Computed values

At the r²SCAN level, Sr2Rh3Sb2 (space group C2/m) shows an average net Bader charge per Sr atom of 1.36 e, an average net Bader charge per Rh atom of -0.76 e and an average net Bader charge per Sb atom of -0.23 e.

At the r²SCAN level, WMn3Pd12 (space group P4/mmm) shows an average net Bader charge per W atom of 1.17 e, an average net Bader charge per Mn atom of 0.95 e and an average net Bader charge per Pd atom of -0.34 e.

According to r²SCAN, AlGa3Zn (space group No. 2) has an average net Bader charge per Zn atom of -0.07 e, an average net Bader charge per Ga atom of -0.27 e and an average net Bader charge per Al atom of 0.88 e.

According to r²SCAN, Sr2CdTeO6 (space group P21/c) has an average net Bader charge per Sr atom of 1.64 e, an average net Bader charge per Cd atom of 1.36 e, an average net Bader charge per Te atom of 3.40 e and an average net Bader charge per O atom of -1.34 e.